DFT results

[HSE06 hybrid DFT] tetragonal CuAgAl₂O₄ (I4̄) (remark: doubtful: the cell and its end members may not have kept one structure): AgAlO₂–CuAlO₂ mixing energy (I4̄2d endmembers as reference) = 24.32 meV per atom